Simulation summary

Crystal	Space group	Theory	Remark	e-ph coupling constant	Transport e-ph coupling strength in the a direction, λtr,a	λtr (∥ b)	Transport EPC constant λtr (c axis)	ωln (log-averaged phonon frequency) [meV]
orthorhombic Lu2Ni2Al	Immm, #71	RPBE	not checked against measurements	0.298	0.298	0.311	0.336	14.0